Calculated properties

1. YAl3N4 [Cm], Ru on Y's site, an ordered alloy, with the pure elements as reservoirs: DFT-HSE06 (remark: a hybrid suits this metal reservoir poorly; not checked against measurements) formation energy (EF = Eg/2) 3.91 eV, defect charge state q (EF at midgap) 1 e, formation energy at the VBM for charge state +3 0.92 eV, formation energy at the VBM for charge state +2 0.93 eV, formation energy at the VBM for charge state +1 2.04 eV, formation energy at the VBM for charge state 0 4.18 eV
2. alpha-Si3N4 [P31c], B on Si's site, on the 6c site with 4 N neighbours at a mean 1.73 Å, with the pure elements as reservoirs: DFT-HSE06 (remark: not checked against measurements) formation energy (EF = Eg/2) 1.03 eV, defect charge state q (EF at midgap) -1 e, formation energy at the VBM for charge state 0 3.20 eV, formation energy at the VBM for charge state -1 4.10 eV
3. baddeleyite-type HfO2, Y_{Hf} center, using elemental reference phases for the atomic chemical potentials: rev-vdW-DF2 with HSE06 band edges (remark: not checked against measurements) formation energy (EF = Eg/2) 0.71 eV, defect charge state q (EF at midgap) -1 e
4. ordered GeSe0.75S0.25 [P-1], Cr_{i} center, ordered compound, μi set to the pure elements: rev-vdW-DF2 with HSE06 band edges (remark: a lower state may be missing; not checked against measurements) formation energy (EF = Eg/2) 1.40 eV, defect charge state q (EF at midgap) 1 e
5. GaInZnO4 [R3m], Gd_{Zn} center, using elemental reference phases for the atomic chemical potentials: DFT-HSE06 (remark: the guest's 4f shell is frozen; not checked against measurements) formation energy (EF = Eg/2) -4.93 eV, defect charge state q (EF at midgap) 1 e, formation energy at the VBM for charge state +1 -6.45 eV
6. rutile (TiO2), As_{Ti} center, using elemental reference phases for the atomic chemical potentials: rev-vdW-DF2 with HSE06 band edges (remark: not checked against measurements) formation energy (EF = Eg/2) 5.65 eV, defect charge state q (EF at midgap) 1 e
7. rutile MgF2 [P42/mnm], Hf_{Mg} center, using elemental reference phases for the atomic chemical potentials: r2SCAN with HSE06 band edges (remark: an unsure finite-size correction; not checked against measurements) formation energy (EF = Eg/2) 0.14 eV, defect charge state q (EF at midgap) 2 e
8. 2H-MoS2, P_{i} center, using elemental reference phases for the atomic chemical potentials: DFT-HSE06 (remark: a lower state may be missing; not checked against measurements) formation energy (EF = Eg/2) 2.85 eV, defect charge state q (EF at midgap) -1 e, formation energy at the VBM for charge state 0 3.40 eV, formation energy at the VBM for charge state -1 3.57 eV
9. Ta3N5 [Cmcm], interstitial Ru, with the pure elements as reservoirs: rev-vdW-DF2 with HSE06 band edges (remark: a lower state may be missing; not checked against measurements) formation energy (EF = Eg/2) 1.12 eV, defect charge state q (EF at midgap) 2 e
10. wurtzite AlN [P63mc], interstitial K, with the pure elements as reservoirs: r2SCAN with HSE06 band edges (remark: a lower state may be missing; not checked against measurements) formation energy (EF = Eg/2) 9.03 eV, defect charge state q (EF at midgap) 1 e
11. 2H-WSe2 [P63/mmc], Ge_{W} center, using elemental reference phases for the atomic chemical potentials: DFT-HSE06 (remark: a hybrid suits this metal reservoir poorly; not checked against measurements) formation energy (EF = Eg/2) 4.35 eV, defect charge state q (EF at midgap) -1 e, formation energy at the VBM for charge state -1 5.11 eV, formation energy at the VBM for charge state -2 6.03 eV
12. bixbyite In2O3 [Ia-3], Ba_{In} center, 8a site, 6-fold coordinated by O, average neighbour distance 2.18 Å, with elemental reservoirs: rev-vdW-DF2 with HSE06 band edges (remark: not converged with the cell's size; not checked against measurements) formation energy (EF = Eg/2) 0.96 eV, defect charge state q (EF at midgap) -1 e